Task: estimate the harmonic transition-state theory on rev-vdW-DF2 result for the reaction C2H5* → C2H4* + H* on Al/Co-terminated CoAl(110) (remark: this method missed its lab check on barriers).
Answer: log10 of the forward rate constant in s⁻¹ (200 °C) 11.3, log10 of the forward rate constant in s⁻¹ (300 °C) 11.5, log10 of the forward rate constant in s⁻¹ (400 °C) 11.6 and log10 of the backward rate constant in s⁻¹ (300 °C, per site at unit coverages) 4.8

Task: estimate the PBEsol (partly with r²SCAN force constants) + T-matrix and Boltzmann transport result for interstitial As in C in Fd-3m (charge +1, 2 unpaired electrons, no free-carrier scattering, 1e20 defects/cm³, 300 K, relaxation-time approximation) (remark: the same calculation in r2SCAN missed its lab check on dopants that give free carriers; leaves out scattering by the defect's spin or reorientation; from a small supercell, whose images affect the defect strongly).
Answer: phonon frequency (below which 50% of the heat is carried) 5.4 THz and phonon mean free path (below which 50% of the heat is carried) 160 nm

Q: What does HSE06 on r²SCAN+rVV10 geometries give for Sc-substituted wurtzite AlN (25% cation-site substitution) (zero stress, single Al36Sc12N48 SQS, lowest-energy unconstrained switching path found, 48 f.u. reversed)?
A: The computed band gap (at the transition state) is 4.09 eV.

Task: estimate the B2GP-PLYP-D3(BJ)//ωB97X-D3(BJ) result for the gas-phase dissociative electron attachment e⁻ + RhCp(SMe2) → RhCp⁻ + Me2S (remark: not checked against measurements; a ground state's spin is unsure).
Answer: thermochemical threshold energy at 0 K 0.82 eV

Task: estimate the optB88-vdW//rev-vdW-DF2 result for CH2C(C)CHC adsorbed on the Ru(0001) surface precovered with 9.8 × 10^14 O atoms/cm² (periodic surface cell of 1.02 square nanometres) (remark: the same calculation in rev-vdW-DF2 missed its lab check on clean surfaces; the layer rearranges into a higher form than its reference, and a lower one may exist).
Answer: formation energy (against CH4(g) and H2(g)) 6.47 eV and change in adsorption energy from the clean surface (positive if weaker) 1.98 eV

Q: What does r2SCAN give for H_i in a-In-Ga-Zn-O (In:Ga:Zn = 3:2:1) (In–H–In bridge in charge state -1, bonds of 1.84 and 1.93 Å, min. H···O separation 2.47 Å) (remark: a learned potential made the glass; this method's wavenumbers just missed their lab check)?
A: The highest harmonic wavenumber of H is 1595 cm-1 and the Bader charge of H is -0.45 e.

Q: What does r²SCAN ΔSCF give for an O atom (bonded to 1 Ti at 1.96 Å and 2 Hf at 2.02 to 2.04 Å; 0.1 Å from the defect's centre; 1.9 Å into the monoclinic HfO2(010) from the electrode's outer plane) at an O vacancy (2.0 Å into the monoclinic HfO2(010) from the electrode's outer plane) in a stack of TiN(001)/m-HfO2(010)/TiN(001) stack with 3.7 extra O atoms per nm² (remark: atoms' shifts narrowly missed their lab check; one small model of the interface; includes a wider rearrangement of the stack; atoms move off their sites; the defect has rebonded away from its first site)?
A: The core-level O 1s binding-energy shift (relative to the same atom without the defect) is -0.45 eV.

Task: estimate the r²SCAN with semicore states result for an O atom (bonded to 1 In and 2 Ga at 1.86 to 2.22 Å) in amorphous multicomponent oxide with In, Ga and Zn cations in a mole ratio of 1:3:2 (defect-free, melt-quenched sample 4) (remark: such values missed their lab check; a learned potential made the glass).
Answer: quadrupole coupling C_Q of ¹⁷O 5.69 MHz

Q: What does HSE06 give for C_O-H_i in monoclinic hafnium dioxide in P2_1/c (at the O site with 4 Hf neighbors (average distance 2.20 Å), spin moment 1 μB in the -2 charge state and 0 μB in the -3 charge state) (remark: one charge is never the lowest (negative U); the pair isn't bound at some charges; such barriers missed their lab check, and real ones can be far lower)?
A: The classical capture barrier from the configuration-coordinate curves (electron capture at charge -2) is 0.65 eV and the Marcus capture barrier (electron capture at charge -2) is 0.65 eV.

Q: What does r²SCAN on HSE06 geometries give for Al on Si's site next to B on Si's site in diamond cubic Si in Fd-3m (charge -1, spin 1/2, about C3v symmetry, nucleus: Si with 3 Si at 2.34 to 2.37 Å and 1 Al at 2.46 Å, 3.99 Å from the atom with the most spin, mean of 3 alike) (remark: probably depends on the cell's size; the isotropic part lacks core polarization)?
A: The isotropic ²⁹Si hyperfine coupling a is -4.61 MHz and the axial ²⁹Si hyperfine coupling b (A∥ = a + 2b) is -2.13 MHz.

Q: What does r2SCAN give for a freestanding [100]-oriented nanowire, 1.01 nm in diameter, of tantalum arsenide (TaAs) in I4_1md (16 atoms/cell, cell formula Ta8As8) (remark: partly reconstructed from the ideal cut)?
A: The mean change in bond length on relaxing from the ideal cut is 3.2 % and the largest distance between nuclei across the wire is 9.9 Å.

Task: estimate the r²SCAN+rVV10 result for the etch step (*O)3SiF + HCl(g) → (*O)2SiClF + *OH (HCl breaking the Si-O back bond) on amorphous SiO2 surface with 1.4 free OH/nm² (reacting Si: initial d(Si-F) = 1.58 Å, d(Si-O) = 1.62, 1.64, 1.66 Å, 1.66 Å bond broken, 1.45 nm² supercell) (remark: one patch of a glass that a learned potential made; one site of one small amorphous model; the surface is metastable, as it has a lower form).
Answer: zero-point correction to the activation barrier (from the adsorbed state) 0.04 eV, zero-point correction to the transition-state energy (relative to the separated reactants) 0.08 eV, zero-point correction to the adsorption energy before reaction 0.05 eV and zero-point correction to the reaction energy (from the separated reactants to the product) 0.13 eV